First-principles data

Compound; Symmetry; Case; Functional; Remark; Substitutional energy [eV]
chalcopyrite silver aluminum ditelluride; -; Pb_Ag, 1 in 8; HSE; doubtful: it includes the strain energy of another functional's geometry; 2.13
Ca₅Pd₂; P-1; Ta_Ca (4-fold site), 1 in 20; GGA-PBEsol; -; 2.23
Pd₃Cu₃In₂; Pmmm; Pb_In, 1 in 8; PET-OMAD-S (machine-learned potential); -; 1.06
Ag₂CuPS₄; I-4; As_P, 1 in 4; DFT-LDA; doubtful: it includes the strain energy of another functional's geometry; 0.88
Mo₂GaC MAX phase; -; Li_Mo, 1 in 16; DFT-LDA; doubtful: it includes the strain energy of another functional's geometry; -0.12
L12 Pt3Sn; Pm-3m; Cd substituting for Sn, 1 in 8; PET-OMat-S (machine-learned potential); -; 0.42
ordered Sn₀.₁₂₅Si₀.₈₇₅C; C2; N_C (site 1 of 4), 1 in 24; r²SCAN; -; -0.09
SrZnF₄; C2/c; Ba_Sr, 1 in 4; HSE; doubtful: it includes the strain energy of another functional's geometry; 0.19
VPd₃; Pm-3m; Ag_V, 1 in 8; HSE; doubtful: it includes the strain energy of another functional's geometry; 1.11
Mg₃NiO₄; Pm-3m; Fe_Ni, 1 in 8; HSE; doubtful: it includes the strain energy of another functional's geometry; 0.11
NbGaF₆; P312; Ta_Nb, 1 in 6; r²SCAN; doubtful: it includes the strain energy of another functional's geometry; -0.69
Ca₃Au₄Sn; R-3m; In_Au (14-fold site), 1 in 16; PET-OMat-S (machine-learned potential); -; 0.82
AuCu6Sn5; P-6m2; Pd substituting for Cu (site 1 of 3), 1 in 18; MACE-MPA-0 (machine-learned potential); -; -1.03
Y₃Zr₃TaN₈; R-3m; Hf_Zr, 1 in 12; PET-OMAD-S (machine-learned potential); -; -0.15
TiAu4; C2/m; Bi substituting for Ti, 1 in 6; r²SCAN; -; 2.46
Mg₃Cd₃S₅Se; Pm; Ag_Mg (site 3 of 3), 1 in 6; r²SCAN+rVV10; -; 4.09